First-principles data

With HSE, we obtain for MnCo₂Sb (space group Fm3̄m) (constrained to the Co₂MnGa lattice) a net magnetization of 1.51 μ_B/atom.
Calculations on MgYNi2P2 (space group P-3m1) with GGA-PBEsol yield a C33 of 91.43 GPa, a C44 of 46.64 GPa, an orientationally averaged unscreened plasma frequency of 4.079 eV, an in-plane Drude plasma frequency of 4.769 eV, a directionally averaged resistivity–mean free path product of 16.70 10⁻¹⁶ Ω m² and a basal-plane resistivity scaling figure of merit (ρ0λ) of 12.78 10⁻¹⁶ Ω m².
Calculations on VH₄O₂Cl₂ (space group C2/m) with RS-DDH (remark: not the ground state) yield a calculated band gap of 5.06 eV.
With GGA-PBEsol, we obtain for SnSiGe₂ (space group Fmm2) (+1.5% (010) biaxial strain) a V/N of 26.6 Å³ per atom.